DFT results

According to rev-vdW-DF2, Nb3TeBr7 (space group P3m1) has a volume of 27 Å³/atom.